According to r2SCAN on r2SCAN+rVV10 geometries, the reaction Si-N + CH3OH → Si-OCH3 + H-N of one molecule with one Si-N bond in hydrogenated amorphous silicon nitride (a-SiN:H, 20 at.% H, Si44N62H26 supercell) (at one 1.74 Å bond picked as typical, with the attacked Si bonded to 1 H and 3 N, and the leaving N to 3 Si at angles of 111° and 126° to the bond) (remark: the same calculation in r2SCAN+rVV10 missed its lab check on reaction energies; the glass is a bond-switching model; the attacked bond doesn't fully break) has a ΔE_rxn (vs. free molecule + empty glass, negative = favourable) of 2.57 eV.
At the r2SCAN+rVV10 level, a P4mm PbTiO3(001) ferroelectric capacitor with VO2-terminated SrVO3(001) top and bottom electrodes in short circuit (17 cation planes thick, ending in PbO, cubic perovskite SrVO3 strained to fit the film, abrupt single-domain model, planes counted from the interface that the polarization points away from) (remark: not checked against measurements) shows a polar cation–anion offset (out of plane, cation plane no. 13) of 0.34 Å, a polar cation–anion offset (out of plane, cation plane no. 14) of 0.25 Å, a polar cation–anion offset (out of plane, cation plane no. 15) of 0.31 Å, a polar cation–anion offset (out of plane, cation plane no. 16) of 0.21 Å and a polar cation–anion offset (out of plane, cation plane no. 17) of 0.24 Å.
According to transition-state theory with Eckart tunneling on ωB97M-V//ωB97X-D3(BJ), the gas-phase protolysis Ru(C2H5)Cp(CO)2 + HI → Ru(C2H5)I(CO)2 + CpH (remark: this method missed its lab check on rates) has a log10 k_HPL at 100 °C (k in cm³/molecule/s) of -29.9, a log10 k_HPL at 200 °C (k in cm³/molecule/s) of -26.5, a log10 k_HPL at 300 °C (k in cm³/molecule/s) of -24.3 and a log10 k_HPL at 400 °C (k in cm³/molecule/s) of -22.7.
At the r2SCAN level, a Ni dopant on a Ge site (Ni_Ge) in zinc-blende GeSi (space group F-43m, cubic) shows a number of unpaired electrons in the 0 charge state of 0.0, a number of unpaired electrons in the -1 charge state of 1, a number of unpaired electrons in the -2 charge state of 0.0 and a Ni local moment for q = -1 (PAW sphere) of 0.34 Bohr magnetons.
According to r2SCAN, a Ga atom (bonded to 4 O; 2.34 Å from the defect) at interstitial H (charge +1; as a hydroxyl; nearest metals Ga at 2.3 Å, Zn at 2.4 Å, Ga at 2.7 Å, Zn at 2.9 Å and Ga at 3.6 Å) in a-InGaZnO (In:Ga:Zn = 1:1:2) (remark: not checked against measurements; a learned potential made the glass; without the cell's charged background, about 0.2 eV higher per unit of positive charge; with the core hole its sign may differ) has an initial-state Ga 1s core-level binding energy shift relative to the Ga average in the defect-free film of 0.26 eV and an initial-state chemical shift of the Ga 1s XPS binding energy from the same atom's defect-free value of 0.23 eV.
According to PBEsol, the band of the Ge-H stretch of GeH bonded to three Ge (4 modes per cell) on 2×1-reconstructed (100) face of germanium with each row consisting of identically oriented SH–Ge–Ge–H dimers (1.3 nm² cell) (remark: not checked against measurements) has an IR intensity per cell with the field normal to the surface of 36 km/mol.
According to RPBE on r2SCAN+rVV10 geometries, one Na atom on free-standing intact monolayer h-BN under 6% biaxial tension (remark: the same calculation in r2SCAN+rVV10 missed its lab check) has a maximum binding energy over all sites, relative to the free atom (positive = bound) of -0.02 eV and a penetration transition-state energy vs. free atom of 7.22 eV.
According to B3LYP-D4/C-PCM, the first intermediate in the aqueous cleavage of the Si-N bond of SiF3-NHSiH3 (a cluster model of silicon nitride) by water (3 further explicit waters, in pure water, associative path; at this point: adduct) has a silicon–nitrogen separation along the bond to the leaving group of 1.711 Å, an internuclear separation R(Si–O) of the new bond of 1.732 Å and an entering group–reaction centre–leaving group bond angle of 124 degrees.
According to HSE06, the As interstitial (As_i) in hexagonal La2O3 (remark: this charge state isn't settled) has a nearest-neighbour As–O distance, charge state +5 of 1.87 Å, a nearest-neighbour As–O distance, charge state +3 of 1.77 Å, a nearest-neighbour As–O distance, charge state -1 of 1.82 Å and a nearest-neighbour As–La distance, charge state -3 of 2.76 Å.
At the rev-vdW-DF2//r2SCAN+rVV10 level, the etch step *MoCl2 + *Cl → MoCl3(g) (the Mo is an adatom, and takes Cl from the terrace) on (110) surface of molybdenum carrying 0.9 Cl per nm² on the terrace (1.12 nm² cell) (remark: not checked against measurements; other bonds change too; the open-shell product is less sure) shows a highest overall barrier between any state and a later state, with the desorption step counted of 5.96 eV.
According to transition-state theory on HSE06-D3(BJ)//r2SCAN+rVV10, the reaction O-H* + SiH3Cl → O-SiH2Cl* + H2 on OH-terminated amorphous SiO2 (4.1 OH nm⁻²) (1.45 nm² cell, gas at 10 Pa) (remark: r2SCAN+rVV10 missed its lab check on sticking probabilities; one patch of a glass that a learned potential made; the slab has a lower form; with estimated vibrations) has a log₁₀ of the net reaction rate per surface site (s⁻¹) at 150 °C, side reactions ignored of -7.5, a log₁₀ of the net reaction rate per surface site (s⁻¹) at 250 °C, side reactions ignored of -5.9, a log₁₀ of the net reaction rate per surface site (s⁻¹) at 350 °C, side reactions ignored of -4.9 and a log₁₀ of the net reaction rate per surface site (s⁻¹) at 450 °C, side reactions ignored of -4.1.
According to r2SCAN ΔSCF on r2SCAN+rVV10 geometries, a C atom (in CH3O3S, which has no bond to the surface; bonded to 3 H and S) of reacted MeSO3H (split into CH3O3S (with no bond to the surface) and H (on O)) on (111) surface of TiN with a full oxygen overlayer where the next nitrogen layer would lie and hydrogen on every third oxygen atom (coverage 1.08 per nm²) (remark: its lab check passed, but had no case like this; an idealized termination; other products may be lower; the hole is probably overscreened in this small cell; a charge-transfer final state, so the main line may lie higher) has an E_B(C 1s) (E_F = 0, calibrated to one experimental line) of 286.59 eV.
According to B2GP-PLYP-D3(BJ)//ωB97X-D3(BJ), the gas-phase dissociative ionization e⁻ + Rh(hfac)(C2H4)2 → Rh(hfac)(C2H4)⁺ + C2H4 + 2 e⁻ (hfac: hexafluoroacetylacetonato) (remark: not checked against measurements) has a thermochemical reaction threshold ΔE(0 K) of 10.08 eV.
At the r2SCAN level, an oxygen–yttrium divacancy (V_O–V_Y) in cubic Y2O3 (in its lowest form at each charge) (remark: not checked against measurements) shows a lowest principal value of the elastic dipole tensor for q = -1, E_F = E_VBM (positive = expansive) of -0.6 eV, a median eigenvalue of P_ij for q = -1 and E_F = E_v (positive = lattice expansion) of 9.4 eV and a P_max(q = -1, E_F = E_VBM), largest eigenvalue of the elastic dipole tensor (positive = expansion) of 10.6 eV.
At the r2SCAN+rVV10 level, Si(100)-(2×1):H (one H on each dimer atom) with 0.8 H per nm² replaced by Br (1.18 nm² cell) (remark: this method missed its lab check on level shifts) shows a HOMO level of the slab relative to vacuum of -5.42 eV and an E_CBM − E_vac of the slab of -3.99 eV.
At the r2SCAN+rVV10 level, perovskite SrTiO3:La,Ga (2 La_Sr + 2 Ga_Ti per 8 f.u.) (one quasi-random cell, stress-free, space group Amm2) (remark: not checked against measurements; its symmetry isn't settled) shows a mean bond distance around Ga of 1.971 Å, a shortest Ga bond length of 1.940 Å, an effective coordination number of Ga of 6, a maximum Ga displacement from the ideal position of 0.02 Å and a maximum O displacement from the ideal position of 0.35 Å.